We ran r2SCAN meta-GGA on Co3Cu2Al8 (Cmmm) and found that its imaginary part of the interband dielectric function at 3 eV is 14 and its imaginary part of the interband dielectric function at 5 eV is 10.
We ran r2SCAN meta-GGA on ZrPd15Bi4 (P4/mmm, tetragonal) and found that its 4d-projected electron count per Zr site in the occupied bands is 2.7, its zirconium 4d band centre (filled states only, Fermi level at zero) is -3.42 eV, its 4d-projected electron count per Pd site in the occupied bands is 9.3, its palladium 4d band centre (filled states only, Fermi level at zero) is -3.02 eV, its 6s-projected electron count per Bi site in the occupied bands is 1.7 and its bismuth 6s band centre (filled states only, Fermi level at zero) is -11.53 eV.
When Rb2RhTe3O12 (R-3m, rhombohedral) is calculated with r2SCAN meta-GGA, the ⟨V_Bader⟩(Rb) is 27.1 Å3, the ⟨V_Bader⟩(Rh) is 10.8 Å3, the ⟨V_Bader⟩(Te) is 8.5 Å3 and the ⟨V_Bader⟩(O) is 14.0 Å3.
When Cs2MnNp2Se6 (C2/m) is calculated with r2SCAN+rVV10, the 5p-projected electron count per Cs site in the occupied bands is 6.0, the VBM-referenced center of mass of the occupied Cs 5p partial DOS is -8.59 eV, the 3d-projected electron count per Mn site in the occupied bands is 5.3, the VBM-referenced center of mass of the occupied Mn 3d partial DOS is -2.70 eV, the 6d-projected electron count per Np site in the occupied bands is 2.3 and the 5f-projected electron count per Np site in the occupied bands is 3.9.